Simulation summary

rev-vdW-DF2 gives FeB-type HfSi [Pnma] (-2% biaxial strain in the (001) plane) a near-Fermi-level density of states (DOS, window half-width ≈ 0.2 eV) of 0.235 states/eV per atom. GGA-PBE gives BaFe6Ni3As5 [P63/mmc] a lattice parameter a of 6.975 Å and a c-axis lattice parameter of 10.84 Å. MACE-MPA-0+D3(BJ) (machine-learned potential) predicts that VBrCl [Cm] (remark: doubtful) has a Hill shear modulus of 14.80 GPa, a Young's modulus (Voigt–Reuss–Hill average) of 37.27 GPa and a ν (Hill average) of 0.259. rev-vdW-DF2 predicts that α-PbO [P4/nmm] (remark: doubtful) has a hole eff. mass (directional harmonic avg.) of 2.500 m_e. GGA-PBEsol predicts that Be2Ge [Fm-3m] (+1.5% biaxial strain parallel to (110)) has a volume per atom of 13 Å^3/atom. GGA-PBEsol predicts that WSiC2 [P3m1] (uniaxially strained by -0.5% along [11-20]) has a near-Fermi-level density of states (DOS, window half-width ≈ 0.4 eV) of 0.331 states/eV per atom, an E_strained − E_unstrained of 0.323 meV/atom and a uniaxial stress (+ tensile, − compressive) of -1.813 GPa. GFN1-xTB (tight binding) predicts that In5AlP4As2 [P3m1] (-3% biaxial strain in the (0001) plane) has a volume per atom of 25 Å^3/atom. GGA-PBE gives D022 NbPd3 [I4/mmm] a theoretical density of 10.98 g/cm³, an average nearest-neighbor distance of 2.779 Å, a lattice parameter a of 3.930 Å, a c-axis lattice parameter of 8.068 Å and an avg. NN distance at the Nb site (12 neighbors) of 2.804 Å. In experiments on it, a = 3.895, c = 7.913 Å (D022). LDA gives Cd8S7Se [P3m1] (+4.5% uniaxial deformation along [1-100], cell otherwise fixed) a uniaxial stress (+ tensile, − compressive) of 3.966 GPa. GW (G0W0 from PBE) gives rock-salt KBr [Fm-3m] a calculated bandgap energy of 6.8 eV. As measured, it has a band gap of 7.5 eV. GGA-PBEsol gives GaAl2B3N6 [Cm] (+1.5% uniaxial strain along [100]) a lattice parameter a of 10.73 Å, a lattice parameter b of 2.821 Å, a c-axis lattice parameter of 6.814 Å, a theoretical density of 4.010 g/cm³, an average nearest-neighbor distance of 1.670 Å and a shortest Ga–neighbor distance in the first coordination shell of 1.845 Å. HSE06@PBE predicts that beta-Si3N4 has a calculated Eg (direct) of 6.088 eV. Experiment gives Si3N4 (γ, spinel, Fd-3m) a band gap of 5.05 eV (direct).